First-principles data

When LiMn2O10P2 in P1 is calculated with r2SCAN+U, the field gradient Vzz (Li) is 0.133 ×10²¹ V/m², the field gradient's asymmetry (Li) is 0.34, the quadrupole coupling size (Li) is 0.128 MHz and the highest NQR line (Li) is 0.065 MHz.
We ran DFT-r2SCAN on Mo3WB4 in Amm2 and found that its elastic constant (C44) is 231 GPa, its elastic constant (C55) is 217 GPa and its elastic constant (C66) is 253 GPa.
When Tl2MgBrCl3 in Immm is calculated with r2SCAN+rVV10, the volume is 29 Å³ per atom.
We ran DFT-r2SCAN on GaKH2 in Pnma and found that its electron mass (along b) is 0.11 m_e, its electron mass (along a) is 0.79 m_e and its electron mass (along c) is 1.9 m_e.
We ran r2SCAN+U on Pu2Rb2F7 in Cmmm and found that its magnetisation is 0.58 T and its spin polarisation at Fermi level is 97 %.
When Ru2Y3 in P6_3/m is calculated with DFT-r2SCAN, the resistivity times mean free path along worst axis is 57.5 ×10⁻¹⁶ Ω m².
We ran r2SCAN+rVV10 shifted to the HSE06 gap on C12H26Cl4N2O2Pt in P-1 and found that its refractive index at long wavelengths is 1.70, its electronic permittivity is 2.87, its refractive index at 589 nm is 1.73, its birefringence at long wavelengths is 0.062, its birefringence at 589 nm is 0.078 and its Abbe number is 27.
When Ga2CuHf in P4/mmm is calculated with DFT-r2SCAN, the colour CIELAB (L*) is 77, the colour CIELAB (a*) is -3, the colour CIELAB (b*) is -2 and the colour CIELAB (C*) is 3.
When Ni3Pt2Cu2 in C2/m is calculated with DFT-r2SCAN, the resistivity times mean free path along worst axis is 11.5 ×10⁻¹⁶ Ω m² and the spin polarisation of current is 48 %.
We ran DFT-r2SCAN on SnScLa in I4/mmm and found that its electrons per atom (filled shells, La 5d) is 2.2, its band centre from the Fermi level (filled shells, La 5d) is -1.46 eV, its electrons per atom (filled shells, La 4f) is 0.1, its band centre from the Fermi level (filled shells, La 4f) is -1.18 eV, its electrons per atom (filled shells, Sc 3d) is 1.7 and its band centre from the Fermi level (filled shells, Sc 3d) is -1.25 eV.
We ran DFT-r2SCAN on Rh6NiFe in P4/mmm and found that its colour CIELAB (L*) is 90, its colour CIELAB (a*) is 0.00, its colour CIELAB (b*) is 1 and its colour CIELAB (C*) is 1.
When Cr2Se2BrCl in Pmm2 is calculated with r2SCAN+rVV10, the energy of formation is -1.1 eV per atom.
We ran DFT-r2SCAN on AgPd8Ge2 in Immm and found that its states at the Fermi level is 0.39 per eV per atom.
We ran r2SCAN+rVV10 on NbV2MoTe8 in Pmm2 and found that its site moments (Nb) is -0.24 μB and its site moments (Mo) is -0.34 μB.
We ran DFT-r2SCAN on MnNiPd2 in I4/mmm and found that its volume is 14 Å³ per atom.
We ran DFT-r2SCAN on Al8Ca3Sr in R3m and found that its interband ε2 (3 eV) is 11 and its interband ε2 (5 eV) is 4.6.
When Na2BiAuCl6 in P1 is calculated with r2SCAN+rVV10 shifted to the HSE06 gap, the onset of direct absorption at 1 per μm is 4.49 eV, the calculated onset above band gap is 0.20 eV, the onset of direct absorption at 10 per μm is 4.86 eV, the direct absorption at 589 nm is 0.00 per μm and the efficiency of an ideal solar cell 0.5 μm thick by direct absorption is 0.0 %.
When InCuPdMg in F-43m is calculated with DFT-r2SCAN, the plasma frequency is 8.20 eV, the rms Fermi velocity is 12.1 ×10⁵ m/s and the resistivity times mean free path is 8.90 ×10⁻¹⁶ Ω m².
We ran DFT-r2SCAN on AlZr3 in I4/mmm and found that its unscreened plasma energy of free electrons is 3.80 eV, its least unscreened plasma energy over polarisations is 2.69 eV, its lowest plasmon is 15.80 eV, its plasmonic quality −ε1/ε2 at 633 nm is 0.02, its sunlight absorbed by an opaque piece is 38 % and its daylight through a 10 nm film is 19 %.
When potassium indium tungstate in P-3m1 is calculated with DFT-r2SCAN, the field gradient Vzz (K) is -2.38 ×10²¹ V/m², the field gradient's asymmetry (K) is 0.00, the quadrupole coupling size (K) is 3.47 MHz, the highest NQR line (K) is 1.73 MHz, the field gradient Vzz (In) is -2.58 ×10²¹ V/m² and the field gradient's asymmetry (In) is 0.00.
We ran DFT-r2SCAN on GaCuAg2S4 in I-4 and found that its nearest neighbours (Cu–S) is 2.26 Å, its nearest neighbours (Ga–S) is 2.28 Å and its nearest neighbours (Ag–S) is 2.49 Å.
We ran r2SCAN+rVV10 on C15H16N4O4 in C222_1 and found that its hole mass (along a) is 2.8 m_e.
We ran r2SCAN shifted to the HSE06 gap on SmNdNa2S4 in P2/m and found that its refractive index at 589 nm (perpendicular to the bc plane) is 2.26, its refractive index at 589 nm (along b) is 2.41 and its refractive index at 589 nm (along c) is 2.41.
When Cu2Tl2S3 in Pnma is calculated with DFT-r2SCAN, the energy of formation is -0.3 eV per atom.